A nearest-neighbor Mg_Hf–F_O pair in o-HfO2 (Pca21) (charge 0, spin 1/2, on the O site with 3 Hf at a mean 2.10 Å, about C1 symmetry, nucleus: F with 2 Hf at 2.10 to 2.22 Å and 1 Mg at 2.33 Å, part of the defect, 3.06 Å from the atom with the most spin) was studied in HSE06 (remark: this charge is never the stable one; the electron may be partly the host's own; in a test radical the isotropic part was over 25% off the all-electron value), where its ¹⁹F hyperfine A-tensor eigenvalue with the smallest absolute value equals -5.18 MHz, its middle-magnitude ¹⁹F HFC tensor principal component equals -5.25 MHz, its principal fluorine-19 hyperfine coupling of greatest magnitude equals 6.55 MHz and its core spin-polarization component of the ¹⁹F isotropic HFCC equals -1.16 MHz.

Within r2SCAN on HSE06 geometries, Ga on Si's site next to Ge on Si's site in α-quartz SiO2 (P3221) (charge 0, spin 1/2, about C1 symmetry, nucleus: O with 1 Ge at 1.81 Å and 1 Ga at 2.01 Å, with the most spin) (remark: HSE06, which gave the structure, may spread the hole too far) is found to have an oxygen-17 quadrupole coupling constant (QCC) of -10.8 MHz and a ∫(ρ↑ − ρ↓) dV over the atom's Voronoi cell of 0.766 electrons.